DFT results

Formula	Space group	Case	Method	Remark	Surface formation energy [J/m2]
(010)-oriented C54-TiSi2 surface	-	slab thickness = 10.2 Å	PBE	doubtful: it includes the strain energy of another functional's geometry	1.9
In2Ga3As5	C2	(100) surface, 13.9 Å film	PBEsol	-	0.8
(010)-oriented ordered In0.25Ga0.25Al0.5Sb surface	Cm	slab thickness = 6.6 Å	PET-OMat-S (machine-learned potential)	-	0.5
(0001)-oriented ilmenite-type LiNbO3 surface	R-3	slab thickness = 14.2 Å	PBEsol	-	0.3
zinc-blende InSb	F-43m	(110) surface, 11.5 Å film	PET-OMat-S (machine-learned potential)	-	0.3
CaFCl	P63/mmc	(11-20) surface, 9.8 Å film	PBE+D3(BJ)	doubtful: it includes the strain energy of another functional's geometry	0.8
(11-20)-oriented w-InN surface	-	slab thickness = 5.4 Å	PBE	-	1.3
(001)-oriented TlI surface	Fm-3m	slab thickness = 7.1 Å	PBE	-	0.1